[r2SCAN shifted to the HSE06 gap] α-KAl(NH2)4: threshold energy for direct absorption of 1 per micrometer = 4.94 eV, calculated energy difference ΔE (absorption onset minus band gap) = 0.51 eV, threshold energy for direct absorption of 10 per micrometer = 6.08 eV, α_dir(589 nm) = 0.00 per μm, theoretical maximum power conversion efficiency of a 0.5 μm thick solar cell from direct absorption = 0.0 %
[r2SCAN shifted to the HSE06 gap] SrTaF7 (P21/m): threshold energy for direct absorption of 1 per micrometer = 8.01 eV, calculated energy difference ΔE (absorption onset minus band gap) = 0.12 eV, threshold energy for direct absorption of 10 per micrometer = 8.34 eV, α_dir(589 nm) = 0.00 per μm, theoretical maximum power conversion efficiency of a 0.5 μm thick solar cell from direct absorption = 0.0 %